DFT-r2SCAN gives Co4Ni4Pt in I4/mmm a V/N of 11.2 Å^3/atom.
DFT-r2SCAN gives LaCu2Al3 in Cmcm a V/N of 17.9 Å^3/atom.